First-principles data

* amorphous InGaZnO4 with a low mass density of 5.24 g cm⁻³, O atom (bonded to 1 In, 2 Ga and 1 Zn at 1.93 to 2.19 Å), defect-free quenched configuration #1: LAK on r²SCAN geometries (remark: such values missed their lab check; a learned potential made the glass) NQCC C_Q for ¹⁷O -1.71 MHz